Simulation summary

Q: What does r2SCAN give for N3NiSr (space group C2/m, #12)?
A: The highest polar LO phonon frequency is 1995 1/cm.

Q: What does r2SCAN give for P14Sr3 (space group P2_1/c, #14)?
A: The highest polar LO phonon frequency is 471 1/cm.

Task: estimate the r2SCAN and r2SCAN+rVV10 result for NaSnN (space group P63mc).
Answer: highest polar LO phonon frequency 540 1/cm

Q: What does r2SCAN+U and HSE06 give for Mg2FeTa2O8 (space group C2/c)?
A: The highest polar LO phonon frequency is 862 1/cm.

Q: What does r2SCAN give for alpha-cesium fluorosulfinate?
A: The highest polar LO phonon frequency is 1231 1/cm.

Q: What does r2SCAN give for CaP4 (space group P2_1/c, #14)?
A: The highest polar LO phonon frequency is 463 1/cm.

Task: estimate the r2SCAN and r2SCAN+rVV10 result for ordered W0.25Mo0.75Se2 (space group P-6m2, #187).
Answer: highest polar LO phonon frequency 355 1/cm

Q: What does r2SCAN and r2SCAN+rVV10 give for Ba2BiInSe5 (space group Cmc2_1, #36)?
A: The highest polar LO phonon frequency is 238 1/cm.

Q: What does r2SCAN give for GaO3Rb3 (space group C2/m, #12)?
A: The highest polar LO phonon frequency is 644 1/cm.

Q: What does r2SCAN give for La2MgO6Pd (space group P2_1/c, #14)?
A: The highest polar LO phonon frequency is 671 1/cm.

Task: estimate the r2SCAN result for Ca6O8Pt (space group Fm-3m, #225).
Answer: highest polar LO phonon frequency 582 1/cm

Task: estimate the r2SCAN result for MgNa2O12Si5 clinopyroxene.
Answer: highest polar LO phonon frequency 1193 1/cm

Task: estimate the r2SCAN result for Ag3Ca2O6Ta (space group C2/m, #12).
Answer: highest polar LO phonon frequency 693 1/cm

Q: What does r2SCAN+rVV10 and HSE06 give for CuBr2 (space group C2/m)?
A: The highest polar LO phonon frequency is 249 1/cm.

Task: estimate the r2SCAN result for Ag2AlF5 (space group Immm).
Answer: highest polar LO phonon frequency 682 1/cm

Task: estimate the r2SCAN result for monazite-type CaSO4 (space group P21/c).
Answer: highest polar LO phonon frequency 1254 1/cm

Q: What does r2SCAN and r2SCAN+rVV10 give for LiC5H3O4N2·H2O (space group P1)?
A: The highest polar LO phonon frequency is 3571 1/cm.

Task: estimate the r2SCAN and r2SCAN+rVV10 result for Ag2BaS2Se2Sn (space group C2, #5).
Answer: highest polar LO phonon frequency 361 1/cm

Q: What does r2SCAN give for CaO5Ti2 (space group Cmcm, #63)?
A: The highest polar LO phonon frequency is 1046 1/cm.

Task: estimate the r2SCAN and r2SCAN+rVV10 result for GeHfSe3 (space group Pnma, #62).
Answer: highest polar LO phonon frequency 242 1/cm

Q: What does PBEsol+U give for Mg6MnO8 (space group Fm-3m, #225)?
A: The highest polar LO phonon frequency is 690 1/cm.

Task: estimate the r2SCAN result for cubic double perovskite barium magnesium tungstate.
Answer: highest polar LO phonon frequency 702 1/cm

Task: estimate the PBEsol+U result for CaRuO3 (calcium ruthenium trioxide) (space group P6_322, #182).
Answer: highest polar LO phonon frequency 674 1/cm

Q: What does r2SCAN give for LaZnB5O10 (lanthanum zinc pentaborate) (space group P2_1/c, #14)?
A: The highest polar LO phonon frequency is 1466 1/cm.